Computed values

Calculations on a freestanding (001)-oriented Hf$_{0.5}$Zr$_{0.5}$O$_2$ thin film 6 cation layers thick, cut from the ferroelectric orthorhombic Pca2_1 phase (polar axis c, Hf and Zr in alternate planes, with 1 × (O replaced by 2 Cl) on each face per 26 Å² cell, faces named by its polarization as cut) with r2SCAN+rVV10 (remark: not checked against measurements; the film left that phase as it relaxed, and what it became depends on the search) yield a half the slab's total excess 2D stress along the 5.04 Å lattice vector (tensile positive) of -8.15 N/m and an absolute in-plane excess shear stress per surface parallel to the 5.04 Å cell edge of 0.22 N/m.